Calculated properties

1. Cs₃Rb₂Br₂I₃ (space group I4/mmm), +1.6% uniaxial deformation along [001]: RPBE theoretical energy gap 4.08 eV